| crystal | symmetry | system | theory | bulk elastic modulus [GPa] | lab value |
|---|---|---|---|---|---|
| orthorhombic PdAuIn8 | #21 | - | PET-OMAD-S (machine-learned potential) | 57 | - |
| cubic CdZn3Te4 | #215 | - | MACE-MPA-0+D3(BJ) (machine-learned potential) | 49 | - |
| NaAg7O4 | R-3m | - | MACE-MPA-0 (machine-learned potential) | 52 | - |
| monoclinic Al6PAs5 | #8 | - | GGA-PBEsol | 75 | - |
| cubic Si3Ge5 | #215 | - | DFT-LDA | 83 | - |
| CdI2-type MgBr2 | #164 | - | PBEsol+D3 | 26 | - |
| hexagonal AlN | #194 | started as NiAs type | PET-OMAD-S+D3(BJ) (machine-learned potential) | 260 | AlN (wurtzite, P63mc): bulk modulus 210 GPa (300 K) |
| ZrSnS4 | P2/m | - | PBE+D3(BJ) | 36 | - |